Simulation summary

With DFT (r2SCAN), we obtain for CuVF₆ (P1̄) a volume of 12 Å³ per atom.

With rev-vdW-DF2, we obtain for Pr₂NdSi₂ (P4/mbm) a density of 6.09 g/cm³, an energy above competing phases of -3 meV/atom and a states at Fermi level of 1.16 per eV per atom.

With HSE06, on the structure from r²SCAN+U, we obtain for Li₂MnTi₃O₈ (P31c) an electronic permittivity of 4.30.

Calculations on InSbO4 (P2/c) (no spin) with DFT (r2SCAN) yield a formation energy of -1.7 eV per atom.

Calculations on Fe₈Co₂Ge (C2/m) with DFT (r2SCAN) yield a bulk modulus of 174 GPa.

With r²SCAN+rVV10, from the Fermi surface, we obtain for MnP-type ZrTe (Pnma) a mean plasma frequency of 1.99 eV.

Calculations on stannite CuZn₂GaSe₄ with AMSET without the carriers' screening of phonons (r²SCAN's bands fitted to HSE06's, with spin-orbit coupling) yield a mobility with 10¹⁹ electrons per cm³ at 600 K by AMSET of 156 cm²/(V s).

With r²SCAN+rVV10, from the Fermi surface, we obtain for Zr5Ge2Bi2 (Cmce) a mean plasma frequency of 1.93 eV.

With DFT (r2SCAN), we obtain for Ca3Ru2O7 (Cmc21) (remark: the magnetic order is undecided) a net magnetic moment of 0.3 μB per atom.

Calculations on TaRu₃ (Pm3̄m) with DFT (r2SCAN) yield a root-mean-square Fermi velocity of 5.96 10⁵ m/s, a plasma frequency along a of 7.90 eV, a plasma frequency along b of 7.90 eV and a plasma frequency along c of 7.90 eV.

Calculations on ZnInAlTe₄ (I4̄) with DFT (r2SCAN) yield a density of 5.23 g/cm³, an energy above competing phases of 1 meV/atom and a cohesive energy of 2.90 eV/atom.

With r²SCAN, with independent particles, we obtain for LiHfGe₂ (P4/nmm) a film's extinction coefficient k at 248 nm of 2.57 and a film's refractive index n at 248 nm of 2.06.